{"formula": "Mo2NiP", "sg": "C2/m, no. 12", "xc": "r²SCAN", "ΔE_f [eV per atom]": -0.42}
{"formula": "Cs3CeF6", "sg": "Fm-3m", "xc": "r²SCAN+U", "ΔE_f [eV per atom]": -3.48}
{"formula": "Sr2Ni3P3", "sg": "Immm, no. 71", "xc": "r²SCAN", "ΔE_f [eV per atom]": -0.84}
{"formula": "Y2Mn4Ga3C3", "sg": "C2", "xc": "r²SCAN", "ΔE_f [eV per atom]": -0.37}
{"formula": "NaLiPu2Br8", "sg": "P2/m", "xc": "r²SCAN+rVV10", "ΔE_f [eV per atom]": -1.83}
{"formula": "NaU3O8", "sg": "P-62m, no. 189", "xc": "r²SCAN+U", "ΔE_f [eV per atom]": -3.31}
{"formula": "Cs3Be2Cl8", "sg": "R-3m, no. 166", "xc": "r²SCAN+rVV10", "ΔE_f [eV per atom]": -1.90}
{"formula": "Ca2Co2Si2C", "sg": "C2/m", "xc": "r²SCAN", "ΔE_f [eV per atom]": -0.41}